| Compound | Space group | System | Functional | Remark | Surface energy γ [J/m2] |
|---|---|---|---|---|---|
| rhombohedral V2S3(10-11) slab | R-3c, no. 167 | 4.6 Å slab | r²SCAN | doubtful | 0.34 |